First-principles data

Calculations on a Ga atom (bonded to 4 O at 1.84 to 1.88 Å) in a-InGaZnO4 obtained at a quenching rate of 270 K ps⁻¹ (defect-free, quenched sample 1) with LAK on r²SCAN geometries (remark: such values missed their lab check; a learned potential made the glass) yield a ⁷¹Ga quadrupolar coupling constant C_Q of 22.6 MHz.